According to ωB97M-V/SMD//B3LYP-D4 with no outer waters, the aqueous conversion of [Cr(C2H7NO)(H2O)5]³⁺ (octahedral, quartet, ligand bound by 1 alcohol O, protonated at amine N) to [Cr(C2H8NO)(OH)(H2O)4]³⁺ (octahedral, quartet, ligand bound by 1 alcohol OH, protonated at amine N and coordinated alcohol O) (balanced by liquid water; ligand, in any protonation state: ethanolamine) (remark: not checked against measurements) has a ΔG°(25 °C) of 2.2 kJ/mol. According to ωB97M-V/SMD//B3LYP-D4 with no outer waters, the aqueous conversion of [Ni(C2O4)(H2O)4] (octahedral, triplet, ligand bound by 2 carboxyl O) to [Ni(C2O4)(H2O)3] (square pyramidal, triplet, ligand bound by 2 carboxyl O) (balanced by liquid water; ligand, in any protonation state: oxalate) (remark: not checked against measurements) has a ΔG°(25 °C) of 25.4 kJ/mol. According to PBE0-D3(BJ)/SMD//B3LYP-D4 with no outer waters, the aqueous conversion of [MoO2(C3H5O3)(OH)(H2O)] (distorted octahedral, singlet, ligand bound by 1 alcohol O and 1 carboxyl O, protonated at carboxyl O) to [MoO2(C3H5O3)(OH)] (trigonal bipyramidal, singlet, ligand bound by 1 alcohol O and 1 carboxyl O, protonated at carboxyl O) (balanced by liquid water; ligand, in any protonation state: L-lactate) (remark: not checked against measurements) has a ΔG°(25 °C) of -6.8 kJ/mol. At the ωB97M-V/SMD//B3LYP-D4 with no outer waters level, the formation of trigonal-bipyramidal [InCl$_{2}$(H$_{2}$O)$_{3}$]⁺(aq) from octahedral [InCl$_{2}$(H$_{2}$O)$_{4}$]⁺(aq) (both singlets) (water in the balanced reaction taken as liquid) (remark: not checked against measurements) shows a ΔG°(25 °C) of 22.5 kJ/mol. According to r2SCAN-D4/SMD//B3LYP-D4 with no outer waters, the aqueous conversion of [Fe(C4H5NO4)(H2O)3]⁺ (octahedral, sextet, ligand bound by 1 amine N and 2 carboxyl O) to [Fe(C4H6NO4)(OH)(H2O)2]⁺ (octahedral, sextet, ligand bound by 1 amine N and 2 carboxyl O, protonated at carboxyl O) (balanced by liquid water; ligand, in any protonation state: L-aspartate) (remark: not checked against measurements) has a ΔG°(25 °C) of 11.2 kJ/mol. According to PBE0-D3(BJ)/SMD//B3LYP-D4 with no outer waters, the aqueous conversion of [Ni(C6H5O7)(OH)(H2O)2]²⁻ (octahedral, triplet, ligand bound by 1 alcohol OH and 2 carboxyl O, protonated at coordinated alcohol O) to [Ni(C6H5O7)(OH)(H2O)3]²⁻ (octahedral, triplet, ligand bound by 1 alcohol OH and 1 carboxyl O, protonated at coordinated alcohol O) (balanced by liquid water; ligand, in any protonation state: citrate) (remark: not checked against measurements) has a ΔG°(25 °C) of 29.6 kJ/mol. According to PBE0-D3(BJ)/SMD//B3LYP-D4 with no outer waters, the formation of trigonal bipyramidal [Zr(NH$_{3}$)(OH)$_{4}$] (singlet) from distorted octahedral [Zr(NH$_{3}$)(OH)$_{4}$(H$_{2}$O)] (singlet) in water (water in the balanced reaction taken as liquid) (remark: not checked against measurements) has a ΔG°(25 °C) of 1.0 kJ/mol. According to ωB97M-V/SMD//B3LYP-D4 with no outer waters, the aqueous conversion of [Sn(C3H4N2)(H2O)3]²⁺ (distorted seesaw, singlet, ligand bound by 1 ring N, protonated at ring N) to [Sn(C3H4N2)(H2O)4]²⁺ (square pyramidal, singlet, ligand bound by 1 ring N, protonated at ring N) (balanced by liquid water; ligand, in any protonation state: imidazole) (remark: not checked against measurements) has a ΔG°(25 °C) of 11.7 kJ/mol. At the LC-ωPBE-D3(BJ)/SMD//B3LYP-D4 with no outer waters level, the aqueous conversion of [W(OH)4(H2O)2] (distorted octahedral, triplet) to [WO(OH)2(H2O)3] (octahedral, singlet) (balanced by liquid water) (remark: not checked against measurements) shows a ΔG°(25 °C) of 61.4 kJ/mol. According to ωB97M-V/SMD//B3LYP-D4 with no outer waters, the aqueous conversion of [Cu(C2HO4)(H2O)2] (roughly seesaw, singlet, ligand bound by 2 carboxyl O, protonated at carboxyl O) to [Cu(C2HO4)(H2O)] (T-shaped, singlet, ligand bound by 2 carboxyl O, protonated at carboxyl O) (balanced by liquid water; ligand, in any protonation state: oxalate) (remark: not checked against measurements) has a ΔG°(25 °C) of -3.2 kJ/mol. At the PBE0-D3(BJ)/SMD//B3LYP-D4 with no outer waters level, the aqueous conversion of [Cu(C7H3NO4)(H2O)2] (square pyramidal, doublet, ligand bound by 2 carboxyl O and 1 ring N) to [Cu(C7H3NO4)(H2O)3] (octahedral, doublet, ligand bound by 2 carboxyl O and 1 ring N) (balanced by liquid water; ligand, in any protonation state: dipicolinate) (remark: not checked against measurements) shows a ΔG°(25 °C) of 8.5 kJ/mol. At the ωB97M-V/SMD//B3LYP-D4 with 12 explicit outer waters and a learned potential's vibrations level, the aqueous conversion of [WO2(H3SiO4)2(H2O)2] (octahedral, singlet, ligand bound by 2 O, protonated at O ×6) to [WO(H3SiO4)2(OH)2(H2O)] (octahedral, singlet, ligand bound by 2 O, protonated at O ×6) (balanced by liquid water; ligand, in any protonation state: silicate) (remark: not checked against measurements; unsure by about 10 kJ/mol) shows a ΔG°(25 °C) of 32.0 kJ/mol. According to PBE0-D3(BJ)/SMD//B3LYP-D4 with no outer waters, the aqueous conversion of [TiO(C2H3O2)(OH)2(H2O)2]⁻ (distorted octahedral, singlet, ligand bound by 1 carboxyl O) to [TiO(C2H3O2)(OH)2]⁻ (tetrahedral, singlet, ligand bound by 1 carboxyl O) (balanced by liquid water; ligand, in any protonation state: acetate) (remark: not checked against measurements) has a ΔG°(25 °C) of -16.4 kJ/mol. At the r2SCAN-D4/SMD//B3LYP-D4 with no outer waters level, the aqueous conversion of [Hg(C2H5NO2)(OH)]⁺ (distorted T-shaped, singlet, ligand bound by 1 amine N and 1 carboxyl O, protonated at carboxyl O) to [Hg(C2H5NO2)(OH)]⁺ (linear, singlet, ligand bound by 1 carboxyl O, protonated at amine N) (ligand, in any protonation state: glycinate) (remark: not checked against measurements) shows a ΔG°(25 °C) of -4.3 kJ/mol. According to ωB97M-V/SMD//B3LYP-D4 with no outer waters, the aqueous conversion of [Ta(OH)3(H2O)3]²⁺ (distorted octahedral, singlet) to [Ta(OH)3(H2O)4]²⁺ (pentagonal bipyramidal, singlet) (water in the balanced reaction taken as liquid) (remark: not checked against measurements) has a ΔG°(25 °C) of 15.2 kJ/mol. At the PBE0-D3(BJ)/SMD//B3LYP-D4 with no outer waters level, the aqueous conversion of [In(C10H8N2)(H2O)4]³⁺ (octahedral, singlet, ligand bound by 2 ring N) to [In(C10H8N2)(H2O)5]³⁺ (capped trigonal prismatic, singlet, ligand bound by 2 ring N) (balanced by liquid water; ligand, in any protonation state: 2,2′-bipyridine) (remark: not checked against measurements) shows a ΔG°(25 °C) of 21.0 kJ/mol. According to ωB97M-V/SMD//B3LYP-D4 with no outer waters, the aqueous conversion of [Zn(C10H12N2O8)]²⁻ (distorted octahedral, singlet, ligand bound by 2 amine N and 4 carboxyl O) to [Zn(C10H12N2O8)(H2O)]²⁻ (octahedral, singlet, ligand bound by 2 amine N and 3 carboxyl O) (balanced by liquid water; ligand, in any protonation state: ethylenediaminetetraacetate) (remark: not checked against measurements) has a ΔG°(25 °C) of 17.3 kJ/mol. At the PBE0-D3(BJ)/SMD//B3LYP-D4 with no outer waters level, the aqueous conversion of [Zr(C3H6NO2)(OH)3(H2O)] (distorted octahedral, singlet, ligand bound by 1 amine N and 1 carboxyl O) to [Zr(C3H6NO2)(OH)3(H2O)2] (pentagonal bipyramidal, singlet, ligand bound by 1 amine N and 1 carboxyl O) (balanced by liquid water; ligand, in any protonation state: L-alaninate) (remark: not checked against measurements) shows a ΔG°(25 °C) of 28.7 kJ/mol. At the PBE0-D3(BJ)/SMD//B3LYP-D4 with no outer waters level, the aqueous conversion of [Zn(C6H4N3)(H2O)5]⁺ (octahedral, singlet, ligand bound by 1 ring N) to [Zn(C6H4N3)(H2O)4]⁺ (trigonal bipyramidal, singlet, ligand bound by 1 ring N) (balanced by liquid water; ligand, in any protonation state: benzotriazole) (remark: not checked against measurements) shows a ΔG°(25 °C) of 0.9 kJ/mol. According to ωB97M-V/SMD//B3LYP-D4 with no outer waters, the aqueous conversion of [Hf(C2H5O2)(OH)3(H2O)] (distorted octahedral, singlet, ligand bound by 1 alcohol O and 1 alcohol OH, protonated at coordinated alcohol O) to [Hf(C2H5O2)(OH)3(H2O)2] (octahedral, singlet, ligand bound by 1 alcohol O, protonated at alcohol O) (balanced by liquid water; ligand, in any protonation state: ethylene glycol) (remark: not checked against measurements) has a ΔG°(25 °C) of 8.1 kJ/mol. At the ωB97M-V/SMD//B3LYP-D4 with 12 explicit outer waters and a learned potential's vibrations level, the aqueous conversion of [Ge(C2O4)2(H2O)2] (octahedral, singlet, ligand bound by 4 carboxyl O) to [Ge(C2HO4)(C2O4)(OH)(H2O)2] (octahedral, singlet, ligand bound by 3 carboxyl O, protonated at carboxyl O) (balanced by liquid water; ligand, in any protonation state: oxalate) (remark: not checked against measurements; unsure by about 10 kJ/mol) shows a ΔG°(25 °C) of 43.0 kJ/mol. At the PBE0-D3(BJ)/SMD//B3LYP-D4 with no outer waters level, the aqueous conversion of [Co(HO2)(O2)(H2O)4] (octahedral, quintet, ligand bound by 2 O, protonated at O) to [Co(HO2)(O2)(H2O)3] (trigonal bipyramidal, quintet, ligand bound by 2 O, protonated at O) (balanced by liquid water; ligand, in any protonation state: peroxide) (remark: not checked against measurements; a ligand is largely a radical, so the oxidation state is only formal) shows a ΔG°(25 °C) of 7.7 kJ/mol. At the PBE0-D3(BJ)/SMD//B3LYP-D4 with no outer waters level, the aqueous conversion of [MoF(OH)4(H2O)]⁻ (distorted octahedral, triplet) to [MoOF(OH)2(H2O)]⁻ (trigonal bipyramidal, singlet) (water in the balanced reaction taken as liquid) (remark: not checked against measurements) shows a ΔG°(25 °C) of 31.9 kJ/mol. According to ωB97M-V/SMD//B3LYP-D4 with 12 explicit outer waters and a learned potential's vibrations, the aqueous conversion of [NbO(NH2OH)(OH)3(H2O)] (octahedral, singlet, ligand bound by 1 O on N, protonated at amine N) to [NbO(NH2O)(OH)2(H2O)2] (pentagonal bipyramidal, singlet, ligand bound by 1 O on N and 1 amine N) (balanced by liquid water; ligand, in any protonation state: hydroxylamine) (remark: not checked against measurements; unsure by about 10 kJ/mol) has a ΔG°(25 °C) of 2.0 kJ/mol.